{"compound": "MgLa5", "space_group": "P-62m", "method": "r²SCAN", "hyperbolic bandwidth [eV]": 0.00, "⟨ε2^inter⟩ (800–2500 nm)": 62}
{"compound": "In4Pd4Ba3", "space_group": "Immm", "method": "r²SCAN", "hyperbolic bandwidth [eV]": 0.00, "⟨ε2^inter⟩ (800–2500 nm)": 27}